Calculated properties

HISS gives an O vacancy with 2 N in place of 2 O beside it near the interface of monoclinic HfO2(001) on amorphous SiO2 (0.2 Å into the monoclinic HfO2 from interface 1) (remark: one site in one model; the defect moves or rebonds away from this site; includes a wider rearrangement of the stack; the same calculation in HSE06 missed its lab check) a thermodynamic transition level ε(0/-2) referenced to the valence band maximum of monoclinic HfO$_2$ of 5.50 eV.